Computed values

## rock-salt LiCl [Fm-3m], +3% biaxial strain in the (111) plane, other dimensions held
PBE results
E(ε) − E(0): 7.156 meV per atom
mean in-plane stress (negative in compression): 2.078 GPa

## CsCl [Pm$\bar{3}$m, no. 221], -4.5% biaxial strain in the (110) plane, other dimensions held
PET-OMAD-S (machine-learned potential) results
E(ε) − E(0): 22.08 meV per atom
mean in-plane stress (negative in compression): -2.708 GPa

## hexagonal WO$_3$ [P6/mmm, no. 191], +3% shear strain between [11-20] and [1-100]
PBE results
E(ε) − E(0): 6.153 meV per atom
shear stress τ: 4.261 GPa

## FeCu3 [P4/mmm], -1.2% biaxial strain in the (001) plane
PET-OMat-S (machine-learned potential) results
remark: doubtful
E(ε) − E(0): 1.088 meV per atom
mean in-plane stress (negative in compression): -1.274 GPa

## SnSi$_5$Ge$_6$ [Pmm2, no. 25], +0.75% uniaxial strain along [010]
LDA results
E(ε) − E(0): 0.542 meV per atom
uniaxial tensile stress (negative in compression): 1.067 GPa

## wurtzite CdO [P63mc], +2% biaxial strain in the (11-20) plane
PET-OMat-S (machine-learned potential) results
E(ε) − E(0): 4.254 meV per atom
mean in-plane stress (negative in compression): 1.974 GPa

## In$_2$PO$_5$ [P$\bar{1}$, no. 2], -0.5% biaxial strain in the (001) plane
PBEsol results
E(ε) − E(0): 0.531 meV per atom
mean in-plane stress (negative in compression): -1.041 GPa

## Cd$_3$MgTe$_4$ [P3m1, no. 156], +3% uniaxial strain along [11-20]
LDA results
E(ε) − E(0): 3.429 meV per atom
uniaxial tensile stress (negative in compression): 1.129 GPa

## Ti$_2$SrBaO$_6$ [Fm$\bar{3}$m, no. 225], +0.75% biaxial strain in the (111) plane
MACE-MPA-0 (machine-learned potential) results
E(ε) − E(0): 1.621 meV per atom
mean in-plane stress (negative in compression): 2.700 GPa

## cubic InP [F$\bar{4}$3m, no. 216], +1% biaxial strain in the (001) plane, other dimensions held
Vashishta (force field) results
E(ε) − E(0): 2.439 meV per atom
mean in-plane stress (negative in compression): 1.508 GPa

## ZnAuMn$_2$ [P4/mmm, no. 123], +2% uniaxial strain along [110], other dimensions held
SevenNet-l3i5 (machine-learned potential) results
remark: doubtful: it relaxed to a cell whose proportions differ from the given one's by over 8%
E(ε) − E(0): 2.848 meV per atom
uniaxial tensile stress (negative in compression): 2.841 GPa

## NiPtGe$_2$ [Pmn2$_1$, no. 31], +3% uniaxial strain along [001], other dimensions held
PBEsol results
remark: doubtful: it includes the strain energy of another functional's geometry
E(ε) − E(0): 22.72 meV per atom

## cubic TiBaO$_3$ [Pm$\bar{3}$m, no. 221], +1.2% biaxial strain in the (001) plane
CHGNet 0.3.0 (machine-learned potential) results
E(ε) − E(0): 3.141 meV per atom
mean in-plane stress (negative in compression): 3.072 GPa

## WMoN2 [C2/m], +1% uniaxial strain along [010]
MACE-MPA-0 (machine-learned potential) results
E(ε) − E(0): 1.638 meV per atom
uniaxial tensile stress (negative in compression): 5.228 GPa

## MnS$_2$ [Fd$\bar{3}$m, no. 227], -0.75% uniaxial strain along [111]
MACE-MPA-0 (machine-learned potential) results
E(ε) − E(0): 0.246 meV per atom
uniaxial tensile stress (negative in compression): -0.563 GPa

## Ti$_2$ZrPb$_3$O$_9$ [Pmm2, no. 25], -1% biaxial strain in the (001) plane
PBEsol results
E(ε) − E(0): 1.268 meV per atom
mean in-plane stress (negative in compression): -1.420 GPa

## KHAs$_2$O$_6$ [P2$_1$/c, no. 14], +2.4% biaxial strain in the (100) plane
PET-OMat-S (machine-learned potential) results
E(ε) − E(0): 2.869 meV per atom
mean in-plane stress (negative in compression): 1.233 GPa

## ZnMg$_3$O$_4$ [Pmm2, no. 25], +1.5% biaxial strain in the (010) plane
rigid-ion Morse (force field) results
E(ε) − E(0): 3.913 meV per atom
mean in-plane stress (negative in compression): 3.603 GPa

## Sc2InN3 [P-3m1], +1% biaxial strain in the (10-10) plane
PET-OMAD-S (machine-learned potential) results
E(ε) − E(0): 2.790 meV per atom
mean in-plane stress (negative in compression): 3.820 GPa

## Cu$_2$NiCo$_2$ [R3m, no. 160], -0.5% biaxial strain in the (0001) plane
EAM (force field) results
E(ε) − E(0): 0.582 meV per atom
mean in-plane stress (negative in compression): -1.665 GPa

## ZrS$_2$, isolated sheet, +3% biaxial strain in its plane
PBE results
E(ε) − E(0): 21.65 meV per atom
mean in-plane 2D stress (positive = tensile): 3.158 N/m

## MoO$_3$-II [P2$_1$/m, no. 11], +1% uniaxial strain along [010], other dimensions held
LDA results
E(ε) − E(0): 1.160 meV per atom
uniaxial tensile stress (negative in compression): 3.050 GPa

## ZrNiAl-type RuHfP, -3% biaxial strain in the (11-20) plane
PET-MAD-S 1.6 (machine-learned potential) results
E(ε) − E(0): 29.82 meV per atom
mean in-plane stress (negative in compression): -11.12 GPa

## PbSiO3 [Pm-3m], +6.75% shear strain between [001] and [110]
r2SCAN+D3(BJ) results
E(ε) − E(0): 33.34 meV per atom
shear stress τ: 15.80 GPa